Simulation summary

initially bare Si(100), with buckled dimers (p(2×2)), then modified (added HCl: 5.1 per nm²), recoil ejection of SiHCl from the surface, kick along the outward normal to the group SiHCl as a whole, which has 2 Si-Si bonds to the surface and whose Si lies 1.93 Å below the highest atom, 1.18 nm² cell at 0 K, one trajectory after a recoil of 6.046 eV; r²SCAN molecular dynamics; maximum pull-back force F$_{max}$(SiHCl): 3.58 eV/Å; increase in SiHCl height at maximum force F$_{max}$: 1.1 Å; θ of ejected SiHCl (from the normal, on clearing the surface): 9 °; E$_{∥}$ of SiHCl as it clears the surface: 0.00 eV; rovibrational kinetic energy of SiHCl as it clears the surface: 0.06 eV; slab KE as the SiHCl fragment clears the surface: 0.99 eV